We ran r²SCAN on Ti$_{2}$NbC$_{3}$ (Pnma) and found that its shear modulus of elasticity is 211 GPa and its Young's modulus is 506 GPa.
When ZnInAsTe (Pmm2) is calculated with r2SCAN+rVV10, the bulk modulus is 55 GPa.
We ran r²SCAN on the (001) surface of Hf3Zr6N (Cmc21) and found that its surface energy per unit area is 1.97 J m⁻².
We ran r²SCAN on BaMg$_{2}$F$_{6}$ (P4/mmm) and found that its E$_{f}$ is -3.92 eV/atom.
We ran r²SCAN on the (010) surface of Ti5Ir (Cmmm) and found that its r²SCAN adsorption energy E$_{ads}$ of molecularly adsorbed CH$_{4}$ is -0.14 eV.
We ran r2SCAN+U on BiNiO(AsO$_{4}$) (P$\bar{1}$) and found that its calculated density is 6.71 g/cm^3 and its E$_{compound}$ − E$_{competing}$ phases is -12 meV atom⁻¹.
We ran r2SCAN+U on Cs$_{24}$Cr$_{7}$MoO$_{28}$ (P1) and found that its E$_{f}$ is -1.87 eV/atom.
We ran r²SCAN on Be$_{2}$PbGeP$_{4}$ (I$\bar{4}$) and found that its calculated density is 4.57 g/cm^3, its E$_{compound}$ − E$_{competing}$ phases is 121 meV atom⁻¹ and its cohesive energy per atom is 3.68 eV/atom.